Calculated properties

According to r2SCAN+rVV10, the (10$\bar{1}$7) surface plane of K$_2$H(CN) [No. 160] has a surface energy of 0.29 J/m2.